DFT results

Calculations on tetragonal strontium manganese titanium oxide Sr<sub>3</sub>MnTi<sub>2</sub>O<sub>9</sub> [P4/mmm, No. 123] with r2SCAN, with faces that a learned potential relaxed and DFT didn't yield a formation energy of a 5 nm nanoparticle from MLIP-relaxed slabs (no DFT relaxation) of -3.048 eV atom⁻¹.
With r2SCAN+rVV10, we obtain for the (1 0 0) cubic BZO surface [Pm-3m, No. 221] (remark: from the mean of two faces 1.6 eV apart) a CBM depth below vacuum (semi-local functional) of 1.12 eV and an ionisation potential from a semi-local functional of 4.86 eV.
Calculations on cubic cobalt indium silicide Co<sub>16</sub>InSi<sub>15</sub> [Fm-3m, No. 225] with r²SCAN yield a calculated density of 7.09 g/cm3, a formation energy ΔE<sub>cp</sub> relative to the most competing phases of 174 meV atom⁻¹, a cohesive energy E<sub>c</sub> of 4.90 eV atom⁻¹ and a density of states at the Fermi energy of 0.17 per eV per atom.
Calculations on Fe7Al [P4/mmm] with r²SCAN yield a shear modulus μ of 64 GPa and an E of 171 GPa.
With r2SCAN+rVV10, we obtain for cubic scandium aluminum oxide Sc<sub>3</sub>AlO<sub>6</sub> [Ia-3, No. 206] a K<sub>0</sub> of 193 GPa.
With r²SCAN, we obtain for tetragonal thorium iron germanide ThFe<sub>2</sub>Ge<sub>2</sub> [I4/mmm, No. 139] an atomic volume of 18 A^3/atom.
Calculations on the (1 0 1) tetragonal AgCuZnSiTe<sub>4</sub> surface [I-4, No. 82] with r²SCAN yield a surface energy γ of 0.3 J/m2.
With r²SCAN, we obtain for tetragonal TaMn<sub>3</sub>Ni<sub>12</sub> intermetallic [P4/mmm, No. 123] (remark: the magnetic order is undecided) a magnetic moment of 1.0 Bohr magnetons per atom.
With r²SCAN, we obtain for Ta5Mo4Fe [R-3m] a K<sub>0</sub> of 227 GPa.
Calculations on Ca2HfO4 [Pbam] with r2SCAN+rVV10, Reuss's bound at 300 K yield a B<sub>R</sub> (300 K, r2SCAN) of 132.0 GPa.
With r²SCAN, we obtain for the (1 1 0) surface plane of orthorhombic Ce<sub>3</sub>Ag<sub>4</sub>Sn<sub>4</sub> intermetallic [Immm, No. 71] a surface energy γ of 1.0 J/m2.
With r²SCAN, we obtain for trigonal aluminum tin oxide AlSnO<sub>3</sub> [P-31m, No. 162] a calculated density of 4.66 g/cm3, a formation energy ΔE<sub>cp</sub> relative to the most competing phases of 122 meV atom⁻¹ and a cohesive energy E<sub>c</sub> of 5.45 eV atom⁻¹.